r²SCAN+rVV10 gives the reaction MoO2Cl2 → MoO2Cl* + Cl* at a full inhibitor layer of bis(dimethylamino)dimethylsilane (bound by SiMe2(NMe2)2 + H* → SiC4H12N* + C2H7N; 1.7 per nm²) on amorphous HfO₂ film surface with an areal OH density of 6.7/nm² (1.19 nm² supercell) (remark: not checked against measurements; in the adsorbed product the ligand only bridges to the surface; one patch of a glass that a learned potential made) an E(adsorbed products) − E(separated reactants) of -1.57 eV.